According to B3LYP-D4/C-PCM, the second intermediate in Ge–O bond cleavage of Ge(OH)$_3$-OGe(OH)$_3$ (GeO$_2$ cluster model) by H$_3$PO$_4$ in water (2 further explicit waters, etchant at 1 mol/L, associative path; at this point: adduct) has a Ge(central)–O(leaving) bond length of 2.094 Å.

According to B3LYP-D4/C-PCM, the second intermediate in the aqueous cleavage of the Ge-O bond of Ge(OH)F2-OSiH3 (a cluster model of SiGe's oxide) by H2O2 (keeping its O-O bond) (3 further explicit waters, etchant at 1 mol/L, associative path; at this point: adduct) has a Ge(central)–O(leaving) bond length of 1.779 Å.

According to B3LYP-D4/C-PCM, the second saddle point along the reaction path for Ge–O bond rupture by H$_3$PO$_4$ in water-solvated Ge(OH)$_3$-OGe(OH)$_3$ (cluster model for GeO$_2$) (no further explicit waters, etchant at 1 mol/L, associative path; at this point: Ge-O breaks) has a Ge(central)–O(leaving) bond length of 2.554 Å and a magnitude of the unstable-mode frequency of 47 cm-1.

According to B3LYP-D4/C-PCM, the third intermediate in the aqueous cleavage of the Ge-O bond of Ge(OH)3-OGe(OH)3 (a cluster model of GeO2) by oxalic acid (3 further explicit waters, etchant at 1 mol/L, associative path; at this point: adduct) has a Ge(central)–O(leaving) bond length of 1.817 Å.